DFT results

When RhNiMg4 (space group No. 65) is calculated with DFT-PBEsol, the lowest optical phonon frequency at Γ (imaginary shown as negative) is 129.4 cm-1.
We ran HSE06+D3(BJ) on Al2Se5 (space group No. 12) (-3% uniaxial strain along [010]) and found that its lowest optical phonon frequency at Γ (imaginary shown as negative) is -74.46 cm-1.
We ran DFT-r2SCAN on CsNaH2 (space group R3m) and found that its lowest optical phonon frequency at Γ (imaginary shown as negative) is 46.76 cm-1, its relative permittivity ε_r (electronic contribution, averaged over directions) is 3.141, its long-wavelength index of refraction (isotropic average) is 1.772 and its refractive index difference n_e − n_o is 0.047.
We ran DFT-HSE06 on PtSrGe3 (space group No. 107) (+3.6% uniaxial strain along [001]) and found that its lowest optical phonon frequency at Γ (imaginary shown as negative) is 92.78 cm-1.
We ran PET-OMat-S (machine-learned potential) on AlV2C (space group No. 166) and found that its lowest optical phonon frequency at Γ (imaginary shown as negative) is 172.9 cm-1.
We ran DFT-r2SCAN on fluorite-type Sn2Pt (+1.2% biaxial strain in the (110) plane) and found that its lowest optical phonon frequency at Γ (imaginary shown as negative) is 118.0 cm-1.
We ran r2SCAN+D3(BJ)-ATM on Rb2AgAsF6 (space group Fm-3m) and found that its lowest optical phonon frequency at Γ (imaginary shown as negative) is -48.50 cm-1, its relative permittivity ε_r (electronic contribution, averaged over directions) is 2.859, its long-wavelength index of refraction (isotropic average) is 1.691 and its refractive index difference n_e − n_o is 0.000.
When NaH2N (space group P-421m) (-1.5% biaxial strain in the (001) plane) is calculated with rVV10, the lowest optical phonon frequency at Γ (imaginary shown as negative) is 139.7 cm-1.